Simulation summary

An O atom (neighbours Ga at 1.90 Å (which has 5 O), Zn at 1.98 Å (3 O), In at 2.19 Å (4 O), In at 2.42 Å (4 O); 2.84 Å from the defect) at an O vacancy (charge +1; the missing O was bonded to 2 In, 1 Ga and 1 Zn; nearest metals Zn at 2.2 Å, In at 2.2 Å, In at 2.4 Å, Ga at 2.8 Å and Zn at 3.2 Å) in amorphous InGaZnO$_4$ was studied in HSE06 on r2SCAN geometries (remark: a learned potential made the glass; it may ionize in a larger cell; this form is never the stable one in HSE06), where its s-orbital spin population in the atom's PAW sphere equals 0.013 electrons and its p component of the local spin magnetization in the PAW sphere equals 0.055 electrons.

Within PBEsol, the band of the bend of OH bonded to Si (mixed with the motion of the slab's own bonds; Si-O stretch of OH bonded to Si; one mode per cell) at the reacting site after the step O-H* + SiH2I2 → O-SiH2I* + HI on amorphous SiO$_2$ surface with 4.1 OH groups per nm² (slab model with a cell area of 1.5 nm²) (remark: such values missed their lab check in r2SCAN+rVV10; one small patch, and a learned potential made the glass; the product may have lower forms) is found to have a band position (harmonic approximation) of 944 cm^-1.